DFT results

Pd₂Rh in I4/mmm; DFT-r2SCAN; bulk elastic modulus 200 GPa
ordered In₀.₂₅Ga₀.₇₅N in P-43m; DFT-r2SCAN; bulk elastic modulus 179 GPa
AlMn₄Sr₇Sb₄O₂₄ in P1; DFT-r2SCAN; bulk elastic modulus 138 GPa
Nb₂TiC₂ in R-3m; DFT-r2SCAN; bulk elastic modulus 237 GPa
Y₄As₃Se in I4/mmm; DFT-r2SCAN; bulk elastic modulus 83 GPa
Cu₂Sc in I4/mmm; DFT-r2SCAN; bulk elastic modulus 112 GPa
PbCaCl₄ in C2/m; r²SCAN+rVV10; bulk elastic modulus 18 GPa
Sn₂Hg₃Ag₄Se₉ in P1; r²SCAN+rVV10; bulk elastic modulus 37 GPa
CaLaFeSnO6 in Pc; DFT-r2SCAN; bulk elastic modulus 171 GPa
NbZrO₄F in P222₁; DFT-r2SCAN; bulk elastic modulus 153 GPa
TaSr₂O₃N in Immm; DFT-r2SCAN; bulk elastic modulus 148 GPa
NbSiO4 in Amm2; DFT-r2SCAN; bulk elastic modulus 132 GPa
Cu₃Ni₂La₃ in Cmcm; DFT-r2SCAN; bulk elastic modulus 66 GPa
ScTi63 in Fmm2; DFT-r2SCAN; bulk elastic modulus 116 GPa
PuCo2B2 in I4/mmm; DFT-PBEsol; bulk elastic modulus 143 GPa
CrVO4-type thallium(III) phosphate; DFT-r2SCAN; bulk elastic modulus 75 GPa